First-principles data

crystal & symmetry & method & result \\
\hline
rhombohedral H1 K1 N1 O2 P1 & #148 & r2SCAN shifted to the HSE06 gap & n(0) 1.59; ε$_{inf}$ 2.54; index of refraction at 589 nm 1.61; birefringence in the long-wavelength limit 0.029; birefringence value (Δn) at λ = 589 nm 0.030; Abbe coefficient 73 \\
hexagonal KCo(HCO$_2$)$_3$ & #182 & r2SCAN+U shifted to the HSE06 gap & n(0) 1.54; ε$_{inf}$ 2.37; index of refraction at 589 nm 1.56; birefringence in the long-wavelength limit 0.088; birefringence value (Δn) at λ = 589 nm 0.095; Abbe coefficient 46 \\
monoclinic Br2 Ca1 H1 & #12 & r2SCAN+rVV10 shifted to the HSE06 gap & n(0) 1.72; ε$_{inf}$ 2.97; index of refraction at 589 nm 1.75; birefringence in the long-wavelength limit 0.050; birefringence value (Δn) at λ = 589 nm 0.053; Abbe coefficient 37 \\
tetragonal Br1 Cl1 In1 K1 & #99 & r2SCAN+rVV10 shifted to the HSE06 gap & n(0) 2.08; ε$_{inf}$ 4.32; index of refraction at 589 nm 2.39; birefringence in the long-wavelength limit 0.161; birefringence value (Δn) at λ = 589 nm 0.411; direct absorption onset at α = 1 μm⁻¹ 2.08 eV \\
monoclinic Ag1 C2 Hg1 O6 & #15 & r2SCAN shifted to the HSE06 gap & n(0) 2.52; ε$_{inf}$ 6.37; index of refraction at 589 nm 1.81; birefringence in the long-wavelength limit 0.837; birefringence value (Δn) at λ = 589 nm 0.374; direct absorption onset at α = 1 μm⁻¹ 1.35 eV \\
monoclinic Ba1 F7 V1 & #11 & r2SCAN shifted to the HSE06 gap & n(0) 1.71; ε$_{inf}$ 2.93; index of refraction at 589 nm 1.75; birefringence in the long-wavelength limit 0.017; birefringence value (Δn) at λ = 589 nm 0.018; Abbe coefficient 29 \\
triclinic C$_{16}$H$_{13}$NO$_5$ & #2 & r2SCAN+rVV10 shifted to the HSE06 gap & n(0) 1.96; ε$_{inf}$ 3.84; index of refraction at 589 nm 2.27; birefringence in the long-wavelength limit 0.623; birefringence value (Δn) at λ = 589 nm 1.202; direct absorption onset at α = 1 μm⁻¹ 2.36 eV \\
triclinic Cl8 Cu2 K1 Mo1 & #2 & r2SCAN+U+rVV10 shifted to the HSE06 gap & n(0) 2.38; ε$_{inf}$ 5.68; index of refraction at 589 nm 1.81; birefringence in the long-wavelength limit 0.459; birefringence value (Δn) at λ = 589 nm 0.339; direct absorption onset at α = 1 μm⁻¹ 0.69 eV \\
rhombohedral As2 Eu2 O8 Sr1 & #166 & r2SCAN shifted to the HSE06 gap & n(0) 1.86; ε$_{inf}$ 3.45; index of refraction at 589 nm 1.91; birefringence in the long-wavelength limit 0.015; birefringence value (Δn) at λ = 589 nm 0.019; direct absorption onset at α = 1 μm⁻¹ 3.26 eV \\
monoclinic Pb2 Te3 & #15 & r2SCAN shifted to the HSE06 gap + spin-orbit coupling & n(0) 4.76; ε$_{inf}$ 22.6; index of refraction at 589 nm 4.49; birefringence in the long-wavelength limit 0.530; birefringence value (Δn) at λ = 589 nm 0.593; direct absorption onset at α = 1 μm⁻¹ 0.60 eV \\
CuCrZrS4 & P2/m & r2SCAN shifted to the HSE06 gap & n(0) 3.45; ε$_{inf}$ 11.9; index of refraction at 589 nm 3.82; birefringence in the long-wavelength limit 0.330; birefringence value (Δn) at λ = 589 nm 0.710; direct absorption onset at α = 1 μm⁻¹ 0.93 eV \\
triclinic Br2 Cl2 H2 & #2 & r2SCAN+rVV10 shifted to the HSE06 gap & n(0) 1.86; ε$_{inf}$ 3.45; index of refraction at 589 nm 1.92; birefringence in the long-wavelength limit 0.668; birefringence value (Δn) at λ = 589 nm 0.789; direct absorption onset at α = 1 μm⁻¹ 3.79 eV \\
triclinic Cu1 F8 K1 Pb2 & #2 & r2SCAN shifted to the HSE06 gap & n(0) 1.95; ε$_{inf}$ 3.80; index of refraction at 589 nm 1.23; birefringence in the long-wavelength limit 0.403; birefringence value (Δn) at λ = 589 nm 1.120; direct absorption onset at α = 1 μm⁻¹ 1.34 eV \\
cubic Ba2 Cr1 Lu1 O6 & #225 & r2SCAN+U shifted to the HSE06 gap & n(0) 2.58; ε$_{inf}$ 6.68; index of refraction at 589 nm 1.63; direct absorption onset at α = 1 μm⁻¹ 1.81 eV; theoretical offset of the absorption onset above the band gap 0.00 eV; direct absorption onset at α = 10 μm⁻¹ 1.81 eV \\
tetragonal Cd1 Cl6 Ge1 Sr1 & #102 & r2SCAN+rVV10 shifted to the HSE06 gap & n(0) 1.90; ε$_{inf}$ 3.61; index of refraction at 589 nm 1.96; birefringence in the long-wavelength limit 0.026; birefringence value (Δn) at λ = 589 nm 0.021; Abbe coefficient 21 \\
monoclinic Mn1 O6 Sb1 Sn1 & #15 & r2SCAN+U shifted to the HSE06 gap & n(0) 2.14; ε$_{inf}$ 4.57; index of refraction at 589 nm 2.29; birefringence in the long-wavelength limit 0.048; birefringence value (Δn) at λ = 589 nm 0.052; direct absorption onset at α = 1 μm⁻¹ 2.47 eV \\
monoclinic C$_4$H$_4$CaO$_6$ & #15 & r2SCAN+rVV10 shifted to the HSE06 gap & n(0) 1.64; ε$_{inf}$ 2.71; index of refraction at 589 nm 1.66; birefringence in the long-wavelength limit 0.113; birefringence value (Δn) at λ = 589 nm 0.117; Abbe coefficient 62 \\
monoclinic Ho1 Sm2 Te6 Tl3 & #12 & r2SCAN+rVV10 shifted to the HSE06 gap & n(0) 3.02; ε$_{inf}$ 9.11; index of refraction at 589 nm 3.56; birefringence in the long-wavelength limit 0.048; birefringence value (Δn) at λ = 589 nm 0.041; direct absorption onset at α = 1 μm⁻¹ 2.24 eV \\
tetragonal Cr1 Ge1 O6 W1 & #102 & r2SCAN+U shifted to the HSE06 gap & n(0) 2.38; ε$_{inf}$ 5.68; index of refraction at 589 nm 2.61; birefringence in the long-wavelength limit 0.142; birefringence value (Δn) at λ = 589 nm 0.092; direct absorption onset at α = 1 μm⁻¹ 2.27 eV \\
triclinic C$_{16}$H$_{16}$CuN$_2$O$_{10}$ & #2 & r2SCAN+rVV10 shifted to the HSE06 gap & n(0) 1.83; ε$_{inf}$ 3.36; index of refraction at 589 nm 1.92; birefringence in the long-wavelength limit 0.651; birefringence value (Δn) at λ = 589 nm 0.790; Abbe coefficient 12 \\
trigonal Cs1 K1 Te2 Tl2 & #164 & r2SCAN shifted to the HSE06 gap + spin-orbit coupling & n(0) 2.88; ε$_{inf}$ 8.30; index of refraction at 589 nm 3.91; birefringence in the long-wavelength limit 0.219; birefringence value (Δn) at λ = 589 nm 0.246; direct absorption onset at α = 1 μm⁻¹ 1.72 eV \\
monoclinic Ag7 S6 Ta1 & #8 & r2SCAN shifted to the HSE06 gap & n(0) 2.71; ε$_{inf}$ 7.37; index of refraction at 589 nm 3.08; birefringence in the long-wavelength limit 0.061; birefringence value (Δn) at λ = 589 nm 0.179; direct absorption onset at α = 1 μm⁻¹ 2.18 eV \\
triclinic (C$_4$H$_6$O$_6$)(C$_4$H$_4$N$_2$) & #1 & r2SCAN+rVV10 shifted to the HSE06 gap & n(0) 1.65; ε$_{inf}$ 2.73; index of refraction at 589 nm 1.68; birefringence in the long-wavelength limit 0.281; birefringence value (Δn) at λ = 589 nm 0.302; Abbe coefficient 38 \\
trigonal Ac1 As2 O6 Tl3 & #164 & r2SCAN shifted to the HSE06 gap & n(0) 2.15; ε$_{inf}$ 4.62; index of refraction at 589 nm 2.24; birefringence in the long-wavelength limit 0.049; birefringence value (Δn) at λ = 589 nm 0.078; Abbe coefficient 17 \\